First-principles data

With transition-state theory on r2SCAN+rVV10, we obtain for the reaction CCTBA → Co2(CO)5(C6H10)* + CO* (CCTBA = dicobalt hexacarbonyl tert-butylacetylene) at a full inhibitor layer of butanethiol (bound by BuSH → C4H9S* + ½ H2; 5.6 per nm²) on pristine TiN(100) (lateral cell area 1.78 nm², under 10 Pa of gas) (remark: not checked against measurements; from a constrained structure, not a true saddle; its electronic state is in doubt; the final products' energy is unknown; the reference layer relaxed to a lower form; with estimated vibrations) a log10 of the net rate per site in s⁻¹ at 150 °C, ignoring competing reactions of -74.5, a log10 of the net rate per site in s⁻¹ at 250 °C, ignoring competing reactions of -60.7 and a log10 of the net rate per site in s⁻¹ at 350 °C, ignoring competing reactions of -51.3.
Calculations on the reaction Ru(tmm)(CO)3 → Ru(tmm)(CO)2* + CO (Ru(tmm)(CO)3 = tricarbonyl(trimethylenemethane)ruthenium) at a full inhibitor layer of aniline (bound by aniline → aniline*; 3.3 per nm²), less one molecule per cell, on HfO₂ (amorphous, 6.7 surface F per nm²) (lateral cell area 1.19 nm², under 10 Pa of gas) with transition-state theory on r2SCAN+rVV10 (remark: not checked against measurements; one patch of a glass that a learned potential made; the slab has a lower form; with estimated vibrations) yield a log10 of the net rate per site in s⁻¹ at 150 °C, ignoring competing reactions of -16.4, a log10 of the net rate per site in s⁻¹ at 250 °C, ignoring competing reactions of -13.4 and a log10 of the net rate per site in s⁻¹ at 350 °C, ignoring competing reactions of -11.4.
Calculations on the reaction HfCp(NMe2)3 → C11H22HfN3* + H* (by C-H scission; HfCp(NMe2)3 = (cyclopentadienyl)tris(dimethylamido)hafnium) at a full inhibitor layer of (dimethylamino)dimethyl(octyl)silane (bound by SiMe2(nOct)(NMe2) → SiC11H26N* + CH3*; 1.3 per nm²), less one molecule per cell, on bare (110) face of tungsten (lateral cell area 1.48 nm², under 10 Pa of gas) with transition-state theory on r2SCAN+rVV10 (remark: not checked against measurements; assumes that the H is carried off; the inhibitors move aside, over an unknown barrier; with estimated vibrations) yield a log10 of the net rate per site in s⁻¹ at 150 °C, ignoring competing reactions of 3.4, a log10 of the net rate per site in s⁻¹ at 250 °C, ignoring competing reactions of 4.0 and a log10 of the net rate per site in s⁻¹ at 350 °C, ignoring competing reactions of 3.9.
Calculations on the reaction O-H* + Ru(EtCp)(dmpd) → O-Ru(EtCp)* + Hdmpd (Ru(EtCp)(dmpd) = (2,4-dimethylpentadienyl)(ethylcyclopentadienyl)ruthenium) on amorphous MoO₃ with an OH density of 4.1 nm⁻², as a model of native Mo oxide (lateral cell area 1.46 nm², under 10 Pa of gas) with transition-state theory on rev-vdW-DF2//r2SCAN+rVV10 (remark: this method missed its lab check on sticking probabilities; an electron probably moves on adsorption; an upper limit; from a constrained structure, not a true saddle; its electronic state is in doubt; one patch of a glass that a learned potential made; the adsorbed molecule is an ion; with estimated vibrations) yield a log10 of the net rate per site in s⁻¹ at 150 °C, ignoring competing reactions of -0.8, a log10 of the net rate per site in s⁻¹ at 250 °C, ignoring competing reactions of 0.2, a log10 of the net rate per site in s⁻¹ at 350 °C, ignoring competing reactions of 0.2 and a log10 of the net rate per site in s⁻¹ at 450 °C, ignoring competing reactions of 0.1.